harmonic transition-state theory on optB88-vdW//rev-vdW-DF2 run on the reaction N2O* → NO* + N* on Rh(111) precovered with 9.9 O per nm², 1.01 nm² cell (remark: the same calculation in rev-vdW-DF2 missed its lab check on clean surfaces' barriers; the layer rearranges into a higher form than its reference, and a lower one may exist; the barrier may be far too high, as the path may not begin at the reactant's lowest pose; the search may have missed a lower arrangement of the layer; the saddle is mainly another motion than the bond's breaking) finished: log10 of the reverse rate constant in s⁻¹ at 300 °C, per site at unit coverages = 4.3
harmonic transition-state theory on r2SCAN+rVV10//rev-vdW-DF2 run on the reaction Al(C2H5)3* → Al(C2H5)2* + C2H5* on Al-terminated Ni2Al3(10-11) (remark: the same calculation in rev-vdW-DF2 missed its lab check on barriers; no saddle, as the path falls straight to the products; a reactant or product has no intact minimum) finished: log10 of the reverse rate constant in s⁻¹ at 300 °C, per site at unit coverages = 5.4
harmonic transition-state theory on RPBE//rev-vdW-DF2 run on transfer of one hydrogen atom from SiH3Cl* to the surface, leaving SiH2Cl*, on NiSi(111) (Ni/Si-terminated, 2.6 preadsorbed PF3/nm²), in-plane cell area 1.16 nm² finished: log10 of the reverse rate constant in s⁻¹ at 300 °C, per site at unit coverages = -2.8, log10(reaction probability per collision from the gas) at 300 °C, site blocking by the layer ignored = -13.1
harmonic transition-state theory on RPBE//rev-vdW-DF2 run on dissociation of adsorbed CH3CH2I into adsorbed C2H5 and I on Br-precovered Mo(110) (5.3 Br atoms per nm²), in-plane cell area 1.12 nm² (remark: the layer rearranges into a higher form than its reference, and a lower one may exist) finished: log10 of the reverse rate constant in s⁻¹ at 300 °C, per site at unit coverages = 2.1
harmonic transition-state theory on optB88-vdW//rev-vdW-DF2 run on reaction Co(tmeda)Cl2* + BH2* → Co(tmeda)Cl* + BH2Cl* on Co(0001), tmeda: tetramethylethylenediamine (remark: the same calculation in rev-vdW-DF2 missed its lab check on barriers; a pose with a barely broken bond is lower; the barrier may be far too high, as the path may not begin at the reactant's lowest pose; the path's real top is probably higher; only an estimate, as no saddle converged; further bonds break past the saddle) finished: log10 of the reverse rate constant in s⁻¹ at 300 °C, per site at unit coverages = 0.3
harmonic transition-state theory on optB88-vdW//rev-vdW-DF2 run on the reaction SiCl2I* → SiCl2* + I* on Mo/Si-terminated tetragonal MoSi2(110) (remark: the same calculation in rev-vdW-DF2 missed its lab check on barriers) finished: log10 of the reverse rate constant in s⁻¹ at 300 °C, per site at unit coverages = 12.1
harmonic transition-state theory on RPBE//rev-vdW-DF2 run on the reaction IrH(PF3)4* → IrH(PF3)3* + PF3* on Ir(111) precovered with 5.0 P per nm², 1.61 nm² cell (remark: the surface itself rearranges; the layer rearranges into a higher form than its reference, and a lower one may exist) finished: log10 of the reverse rate constant in s⁻¹ at 300 °C, per site at unit coverages = -5.0
harmonic transition-state theory on rev-vdW-DF2 run on the reaction WH2Cp2* + H* → WH2(Cp)* + CpH* on W(110) (remark: this method missed its lab check on barriers; the saddle is only one stage's, and another may be higher; the barrier may be far too high, as the path may not begin at the reactant's lowest pose; DFT didn't follow the whole path) finished: log10 of the reverse rate constant in s⁻¹ at 300 °C, per site at unit coverages = 3.1
harmonic transition-state theory on rev-vdW-DF2 run on reaction HfCpCl3* + SiI3* → HfCpCl2* + SiClI3* on Si-terminated HfSi(210) (axes b < c < a) (remark: this method missed its lab check on barriers; an adsorbate has partly split; a pose with a barely broken bond is lower; the barrier may be too low, as DFT didn't follow the whole path) finished: log10 of the reverse rate constant in s⁻¹ at 300 °C, per site at unit coverages = -0.3
harmonic transition-state theory on RPBE//rev-vdW-DF2 run on CH3C(C)NCCHN(ads) → CH3C(C)NC(ads) + HCN(ads) on CoAl(110) (Al/Co termination, Al precoverage 14.3 nm⁻²), in-plane cell area 0.91 nm² (remark: the barrier may be too high, as the path starts above the reactants' lowest state; the surface itself rearranges; the barrier may be too low, as DFT didn't follow the whole path) finished: log10 of the reverse rate constant in s⁻¹ at 300 °C, per site at unit coverages = 4.2
harmonic transition-state theory on optB88-vdW//rev-vdW-DF2 run on reaction ZrCp2Cl2* + AlI2* → ZrCp2Cl* + AlClI2* on Al-terminated D023-ZrAl3(110) (remark: the same calculation in rev-vdW-DF2 missed its lab check on barriers) finished: log10 of the reverse rate constant in s⁻¹ at 300 °C, per site at unit coverages = 9.5
harmonic transition-state theory on rev-vdW-DF2 run on reaction RuCp2* + O* → Ru(cyclo[CCHCHCHCH])(Cp)* + OH* on Ru(10-11) (remark: this method missed its lab check on barriers; an adsorbate's ring lies on the surface, and has nearly left its metal) finished: log10 of the reverse rate constant in s⁻¹ at 300 °C, per site at unit coverages = -16.4
harmonic transition-state theory on optB88-vdW//rev-vdW-DF2 run on transfer of one hydrogen atom from SiH2Cl2* to the surface, leaving SiHCl2*, on CoSi(100) (Co/Si-terminated, 3.4 preadsorbed CH2CHCH2/nm²), in-plane cell area 1.17 nm² (remark: the same calculation in rev-vdW-DF2 missed its lab check on clean surfaces' barriers; the layer rearranges into a higher form than its reference, and a lower one may exist) finished: log10 of the reverse rate constant in s⁻¹ at 300 °C, per site at unit coverages = 12.5, log10(reaction probability per collision from the gas) at 300 °C, site blocking by the layer ignored = 0.0
harmonic transition-state theory on rev-vdW-DF2 run on Langmuir–Hinshelwood step SiH4* + Cl* → SiH3* + HCl* on Cl-precovered (9.2 Cl per nm²), Si-terminated TaSi2(10-12), in-plane cell area 1.53 nm² (remark: this method missed its lab check on clean surfaces' barriers; the surface itself rearranges; the layer rearranges into a higher form than its reference, and a lower one may exist; the layer has a lower arrangement that the search missed; the barrier may be too high, as the path starts above the reactants' lowest state; may include a further rebuilding of the surface; the layer is metastable; only an estimate, as no saddle converged) finished: log10 of the reverse rate constant in s⁻¹ at 300 °C, per site at unit coverages = -12.7
harmonic transition-state theory on r2SCAN+rVV10//rev-vdW-DF2 run on the reaction Si3H8* → SiH3SiH2SiH2* + H* on Ni-terminated δ-Ni2Si(100) (axes b < a < c) precovered with 5.7 Cl per nm², 1.05 nm² cell (remark: the same calculation in rev-vdW-DF2 missed its lab check on clean surfaces' barriers; an adsorbate has partly split) finished: log10 of the reverse rate constant in s⁻¹ at 300 °C, per site at unit coverages = 6.6
harmonic transition-state theory on RPBE//rev-vdW-DF2 run on the reaction Mo(NH)I* → MoI* + NH* on Mo/N-terminated β-Mo2N(001) (remark: a lower path, on which other bonds change too, may exist) finished: log10 of the reverse rate constant in s⁻¹ at 300 °C, per site at unit coverages = 5.8
harmonic transition-state theory on r2SCAN+rVV10//rev-vdW-DF2 run on reaction TiCp2* → Ti(Cp)* + (Cp)* on Si-terminated TiSi(210) (axes b < c < a) (remark: the same calculation in rev-vdW-DF2 missed its lab check on barriers; DFT didn't follow the whole path) finished: log10 of the reverse rate constant in s⁻¹ at 300 °C, per site at unit coverages = 3.7
harmonic transition-state theory on r2SCAN+rVV10//rev-vdW-DF2 run on Al(acac)I2* → AlI2* + acac* on the Al-terminated NiAl(100) surface, acac: acetylacetonate (remark: the same calculation in rev-vdW-DF2 missed its lab check on barriers; an adsorbate has partly split; a lower path, on which other bonds change too, may exist; only an estimate, as no saddle converged) finished: log10 of the reverse rate constant in s⁻¹ at 300 °C, per site at unit coverages = 6.6
harmonic transition-state theory on optB88-vdW//rev-vdW-DF2 run on the reaction AlH(CH3)2* → AlH(CH3)* + CH3* on Al-terminated RuAl(100) precovered with 1.9 dmbd per nm², 1.61 nm² cell, dmbd: 2,3-dimethylbutadiene (remark: the same calculation in rev-vdW-DF2 missed its lab check on clean surfaces' barriers; the program warned about an electronic state) finished: log10 of the reverse rate constant in s⁻¹ at 300 °C, per site at unit coverages = 4.8
harmonic transition-state theory on r2SCAN+rVV10//rev-vdW-DF2 run on SiH3Cl* → SiH3* + Cl* step on PtSi(011) with Si termination, axes b < a < c, and 5.1 F per nm² preadsorbed, in-plane cell area 1.58 nm² (remark: the same calculation in rev-vdW-DF2 missed its lab check on clean surfaces' barriers; the surface itself rearranges; the layer rearranges into a higher form than its reference, and a lower one may exist) finished: log10 of the reverse rate constant in s⁻¹ at 300 °C, per site at unit coverages = 0.7
harmonic transition-state theory on RPBE//rev-vdW-DF2 run on the reaction acac* + N2H4* → Hacac* + NH2NH* on Pt(111), Hacac: acetylacetone (enol), acac: acetylacetonate finished: log10 of the reverse rate constant in s⁻¹ at 300 °C, per site at unit coverages = 11.1
harmonic transition-state theory on optB88-vdW//rev-vdW-DF2 run on dissociation of adsorbed SiFI3 into adsorbed SiFI2 and I on Si/Ti-terminated C54 TiSi2(131) (a < b < c setting) (remark: the same calculation in rev-vdW-DF2 missed its lab check on barriers; it probably has a faster way to split; no saddle, as the path falls straight to the products) finished: log10 of the reverse rate constant in s⁻¹ at 300 °C, per site at unit coverages = 0.9, log10 of the reactive sticking coefficient at 300 °C = 0.0
harmonic transition-state theory on RPBE//rev-vdW-DF2 run on bond-breaking step that turns adsorbed CH4 into adsorbed CH3 plus hydrogen adatom on Si/Ti-terminated Ti5Si3(0001) (remark: the program warned about an electronic state) finished: log10 of the reverse rate constant in s⁻¹ at 300 °C, per site at unit coverages = -5.9, log10 of the reactive sticking coefficient at 300 °C = -10.0
harmonic transition-state theory on RPBE//rev-vdW-DF2 run on reaction SiH2Cl2* → SiHCl2* + H* on Si-terminated NiSi2(111) precovered with 1.7 PF3 per nm², in-plane cell area 1.15 nm² (remark: an adsorbed state may be short-lived) finished: log10 of the reverse rate constant in s⁻¹ at 300 °C, per site at unit coverages = 1.2
harmonic transition-state theory on RPBE//rev-vdW-DF2 run on bond-breaking step that turns adsorbed SiI3 into adsorbed SiI2 plus iodine adatom on Co/Si-terminated CoSi2(110) (remark: an adsorbate has partly split; no saddle, as the path falls straight to the products) finished: log10 of the reverse rate constant in s⁻¹ at 300 °C, per site at unit coverages = 8.5
harmonic transition-state theory on r2SCAN+rVV10//rev-vdW-DF2 run on reaction SiH3Cl* → SiH3* + Cl* on Si-terminated MnP-type RhSi(011) (axes b < a < c) precovered with 4.4 PF3 per nm², in-plane cell area 1.58 nm² (remark: the same calculation in rev-vdW-DF2 missed its lab check on clean surfaces' barriers) finished: log10 of the reverse rate constant in s⁻¹ at 300 °C, per site at unit coverages = -4.8, log10(reaction probability per collision from the gas) at 300 °C, site blocking by the layer ignored = -13.3
harmonic transition-state theory on rev-vdW-DF2 run on elementary step TaCl* → Ta* + Cl* on the Al-terminated Al3Ta(110) surface bearing 17.2 pre-adsorbed Al per nm², in-plane cell area 1.4 nm² (remark: this method missed its lab check on clean surfaces' barriers; the surface itself rearranges; an adsorbed state may be short-lived; a lower path, on which other bonds change too, may exist) finished: log10 of the reverse rate constant in s⁻¹ at 300 °C, per site at unit coverages = 11.7
harmonic transition-state theory on RPBE//rev-vdW-DF2 run on reaction Ti(C2H5)CpCl2* → TiCpCl2* + C2H5* on Al-terminated Al3Ti(110) (remark: no saddle was found on the path) finished: log10 of the reverse rate constant in s⁻¹ at 300 °C, per site at unit coverages = 1.4
harmonic transition-state theory on r2SCAN+rVV10//rev-vdW-DF2 run on cyclo[C(CH3)CH(SiI2)CHCHCH]* → cyclo[C(CH3)CH(SiI)CHCHCH]* + I* on the Sc/Si-terminated ScSi(010) surface (axes c < a < b) (remark: the same calculation in rev-vdW-DF2 missed its lab check on barriers; an adsorbate has partly split) finished: log10 of the reverse rate constant in s⁻¹ at 300 °C, per site at unit coverages = 8.9
harmonic transition-state theory on RPBE//rev-vdW-DF2 run on reaction TaCp2N* → TaCpN* + (Cp)* on N-terminated ε-TaN(10-11) finished: log10 of the reverse rate constant in s⁻¹ at 300 °C, per site at unit coverages = 6.1
harmonic transition-state theory on RPBE//rev-vdW-DF2 run on reaction Hf(cyclo[CCHCHCHCH])(N(CH3)2)3* → Hf(N(CH3)2)3* + cyclo[CCHCHCHCH]* on Hf/N-terminated HfN(100) (remark: no saddle was found on the path) finished: log10 of the reverse rate constant in s⁻¹ at 300 °C, per site at unit coverages = 10.2
harmonic transition-state theory on rev-vdW-DF2 run on Si3H8* → SiH3SiH2* + SiH3* step on Si-terminated NbSi2(10-12) already holding 7.8 CH3O* per nm², in-plane cell area 1.53 nm² (remark: this method missed its lab check on clean surfaces' barriers; the surface itself rearranges; an adsorbed state may be short-lived; the layer rearranges into a higher form than its reference, and a lower one may exist; only an estimate, as no saddle converged) finished: log10 of the reverse rate constant in s⁻¹ at 300 °C, per site at unit coverages = 2.5